Calculated properties

With r²SCAN+SOC, we obtain for Ga2I3In (I4/mmm, tetragonal) a valence spin splitting of 0.00 meV, a valence spin splitting coefficient α of 0.00 eV Å, a conduction spin splitting of 0.00 meV and a conduction spin splitting coefficient α of 0.00 eV Å.